DFT results

We ran r²SCAN-D4//rev-vdW-DF2 on gaseous In2(C4H7O3)2(Me)4 in the saturated vapor over solid In2(C4H7O3)2(Me)4 (C4H7O3 has SMILES COC(=O)C(C)[O-]) (molecular crystal, space group P1, 1 formula unit per primitive cell) (remark: the same calculation in rev-vdW-DF2 missed its lab check on differences between like compounds; melting and decomposition are ignored; this method overstates metal-organics' vapor pressures, on average over tenfold; a very soft mode may overstate the entropy and pressure) and found that its mole fraction (at the temperature where the vapor pressure is 1 Torr) is 1.
We ran r²SCAN-D4//rev-vdW-DF2 on gaseous AlC5H12N in the saturated vapor over solid Al2(C5H10N)2H4 (C5H10N has SMILES C1CC[N-]CC1) (molecular crystal, sp. gr. P21/c, Z(primitive) = 2) (remark: the same calculation in rev-vdW-DF2 missed its lab check on differences between like compounds; melting and decomposition are ignored; this method overstates metal-organics' vapor pressures, on average over tenfold) and found that its mole fraction (at the temperature where the vapor pressure is 1 Torr) is 1.7e-12.
When gaseous Hf2(NMe2)8 in the saturated vapor over solid Hf2(NMe2)8 (molecular crystal, sp. gr. C2/c, Z(primitive) = 2) is calculated with r²SCAN+rVV10//rev-vdW-DF2 (remark: the same calculation in rev-vdW-DF2 missed its lab check on differences between like compounds; melting and decomposition are ignored; a very soft mode may overstate the entropy and pressure), the mole fraction (at the temperature where the vapor pressure is 1 Torr) is 2.7e-10.
We ran PBE0-D4//rev-vdW-DF2 on gaseous Pb2(hmds)2(OiPr)2 in the saturated vapor over solid Pb2(hmds)2(OiPr)2 (1 formula unit per primitive cell of the P-1 molecular crystal) (remark: the same calculation in rev-vdW-DF2 missed its lab check on differences between like compounds; melting and decomposition are ignored; this method overstates metal-organics' vapor pressures, on average over tenfold) and found that its mole fraction (at the temperature where the vapor pressure is 1 Torr) is 1.
We ran rev-vdW-DF2 on gaseous GaC13H27O2 in the saturated vapor over solid Ga2(C5H9O2)2(C4H9)4 (C5H9O2 has SMILES [O-]CC1CCCO1, C4H9 has SMILES [CH2-]C(C)C) (molecular lattice, sp. gr. P-1, primitive-cell Z = 1, hypothetical packing borrowed from the Al congener) (remark: this method missed its lab check on differences between like compounds; melting and decomposition are ignored; this method overstates metal-organics' vapor pressures, on average over tenfold; this functional's sublimation energies depend on the pseudopotentials) and found that its mole fraction (at the temperature where the vapor pressure is 1 Torr) is 0.074.